monoclinic Mn₈Sb₁₅AsO₃₃ in Pm by r2SCAN+U => formation energy -1.6 eV/atom
MnTiTa13W13O77 in R3 by r2SCAN+rVV10 => formation energy -2.6 eV/atom
monoclinic AgBeAlTe₃ in Cc by HSE06 hybrid DFT => theoretical band gap 2.0 eV
tetragonal Sr₁₅Ti₁₆N₃₂ in P4mm, Hᵢ by GGA-PBEsol => binding energy of one added H atom 1.93 eV, volume that one added H atom takes up -2.9 Å³, change of the cell's net moment with one H atom added 0.00 μB